r²SCAN on r²SCAN+rVV10 geometries run on a free-standing (-111) film of 6 cation layers cut from monoclinic (P21/c) HfO2, bare, doped with 2 La for Hf and 1 O vacancy per 44 Å² cell, dopants in the second cation layer (remark: the same calculation in r2SCAN+rVV10 missed its lab check) finished: segregation energy from the film's middle (negative if favorable) = -0.246 eV per La